Calculated properties

At the PET-OMAD-S (machine-learned potential) level, In3AlSbAs3 [Pmm2] (on the lattice of In3AlSbP3) shows a lowest optical phonon at the zone centre (negative if imaginary) of 36.08 cm⁻¹.
According to PET-OMAD-S (machine-learned potential), Ca$_3$RhSr [No. 221] has an energy of formation of -0.18 eV per atom.
According to SevenNet-0 (machine-learned potential), MgGeP2 [I-42d] has a volume of 22.6 Å³ per atom.
At the DD-PBE0 level, LaO$_6$PbSrTa [No. 8] (at the lattice parameters of BaSrLaTaO$_6$) shows a calculated band gap of 4.68 eV.
At the r²SCAN+D3(BJ) level, ordered Zr$_{0.5}$Ti$_{0.5}$Te$_2$ [No. 10] shows a lowest optical phonon at the zone centre (negative if imaginary) of 75.21 cm⁻¹.
According to r²SCAN, AgNiTe [No. 216] (at the lattice parameters of NiCuTe) has a mean distance to the nearest neighbour of 2.523 Å and a mean distance from the Ag site to its 4 nearest neighbours of 2.523 Å.
At the HSE06 level, ordered In$_{0.5}$Al$_{0.5}$Sb [No. 156] (biaxially strained by +3% in the (11-20) plane) shows a calculated smallest direct gap of 0.370 eV.
According to r²SCAN, AgCuAl2O4 [P-6m2] (-2.4% biaxial strain in the (0001) plane) has a lattice constant a of 2.795 Å, a lattice constant c of 11.85 Å, a density of 5.990 g/cm³, a mean distance to the nearest neighbour of 1.905 Å, a shortest distance from Al to its first shell of neighbours of 1.885 Å and a longest distance from Al to its first shell of neighbours of 1.887 Å.
At the r²SCAN level, Ca$_2$MnN$_2$ [No. 12] (remark: not the ground state; doubtful: the cell isn't fully relaxed) shows an energy of formation of -0.90 eV per atom.
At the r²SCAN+D3(BJ)-ATM level, BiSiTe$_3$ [No. 148] (remark: doubtful) shows a mean electronic relative permittivity of 12.85 and a long-wavelength refractive index (mean over directions) of 3.584.
According to r²SCAN, CaCuIrLa [No. 156] has a lattice constant a of 4.722 Å, a lattice constant c of 5.053 Å, a density of 7.399 g/cm³ and a mean distance to the nearest neighbour of 2.731 Å.
According to PBEsol, B$_2$CdGeO$_6$ [No. 148] has an elastic constant C33 of 175.5 GPa, an elastic constant C44 of 47.40 GPa, a Poisson's ratio (Hill average) of 0.306, a longitudinal speed of sound in a polycrystal of 6.987 km/s, a transverse speed of sound in a polycrystal of 3.693 km/s and an elastic Debye temperature of 576.4 K.
At the vdW-DF-cx level, MgS$_3$Zn$_2$ [No. 119] shows a calculated band gap of 2.51 eV.
According to PBEsol+D3, LiAgSO4 [I-4] has a lowest optical phonon at the zone centre (negative if imaginary) of 59.00 cm⁻¹.
According to HSE06, ordered NbW$_{0.5}$Mo$_{0.5}$ [No. 225] has a calculated band gap of 0.00 eV.
At the PBEsol level, CuMo$_3$ [No. 10] shows a bulk modulus of 245 GPa.
At the r²SCAN level, InN$_4$PZn$_2$ [No. 31] shows an energy of formation of -0.46 eV per atom.
According to r²SCAN, CdLuNO [No. 51] (remark: doubtful) has a hole mass (harmonic mean over directions) of 0.700 m_e.
According to PBEsol, TiWGe2Si2 [F222] (remark: without LO-TO splitting) has a top optical phonon of 379 cm⁻¹.
According to r²SCAN+rVV10, PdRuY$_2$Zn [No. 44] has a density of states within about 0.2 eV of the Fermi level of 0.509 states/eV per atom.
According to r²SCAN, Pt$_2$TeY$_2$ [No. 187] (at the lattice parameters of Y$_2$Ni$_2$Te) (remark: doubtful) has a resistivity from phonons at 300 K (in the basal plane) of 78.02 μΩ cm, a resistivity from phonons at 300 K (along c) of 429.5 μΩ cm, an electron-phonon coupling constant λ of 0.417 and an electrons' mean free path at 300 K of 5.163 nm.
According to PBEsol, HgNa$_2$S$_4$Si [No. 121] (uniaxial strain ε = -3% along [110]) has a volume of 23.6 Å³ per atom.
At the mBEEF level, GaTi$_3$ [No. 223] shows a density of states within about 0.2 eV of the Fermi level of 1.159 states/eV per atom.
According to SevenNet-l3i5 (machine-learned potential), La$_2$MgO$_6$Zr [No. 146] (remark: without LO-TO splitting) has a top optical phonon of 657 cm⁻¹.